DFT results

At the PET-MAD-S 1.6 (machine-learned potential) level, Ag3AuTeSe (R3) shows a softest optical mode frequency at q = 0 (negative if unstable) of 43.30 cm^-1.

According to r2SCAN, AlBAsSb (Pmm2) (+1% biaxial strain in the (001) plane) has a softest optical mode frequency at q = 0 (negative if unstable) of 90.54 cm^-1, an average κL at room temperature of 46.53 W/m·K and an isotopically pure lattice thermal conductivity κ_pure at room temperature, averaged over x, y and z of 48.66 W/m·K.